Simulation summary

CGe₂La₂Ru₂ (space group No. 12), Ca dopant on a La site, site fraction 1/8; r2SCAN+SOC; density of states within about 0.4 eV of the Fermi level: 0.475 states/eV per atom
Zr2PtPdGa2 (space group P-6m2), (11-20) surface, 11.2 Å film; r2SCAN meta-GGA; surface energy: 1.87 J/m2
HNaSb₂Sr₃ (space group No. 71), (100) face, d_slab = 7.1 Å; r2SCAN meta-GGA; work function: 3.30 eV
Li₃SSe₃Ta (space group No. 160), Cl dopant on a Se site, site fraction 1/12; DD-r2SCANH (remark: doubtful); calculated widest gap near the Fermi level: 3.023 eV
Se₄SnTa₂ (space group No. 44), (100) face, d_slab = 8.5 Å; HISS (remark: doubtful: it includes the strain energy of another functional's geometry); surface energy: 0.87 J/m2
La₂Pt₂Sc (space group No. 127), Zn dopant on a Pt site, site fraction 1/12; HISS; density of states within about 0.4 eV of the Fermi level: 0.815 states/eV per atom
GeMn₆V₅ (space group No. 65), (010) face, d_slab = 6.0 Å; GGA-PBEsol (remark: doubtful); work function: 5.06 eV
Al₅As₃GaP₃ (space group No. 25), neutral P-on-Al antisite (site 5 of 5), vs. pure elements, 24 atoms/cell; PET-OMAD-S (machine-learned potential); defect formation energy: 2.40 eV
Fe₃Ni₄Pt (space group No. 65); WC (remark: doubtful: it includes the strain energy of another functional's geometry); energy of formation: -0.10 eV/atom
BiInS₂ (space group No. 11); HSE06 hybrid DFT; calculated band gap: 0.00 eV
Ag₂Al₂Ca (space group No. 129); r2SCAN meta-GGA; density of states within about 0.4 eV of the Fermi level: 0.466 states/eV per atom
At (astatine) (space group No. 64), free-standing 2D crystal, 3 monolayers; rVV10; cleavage energy: 0.33 J/m2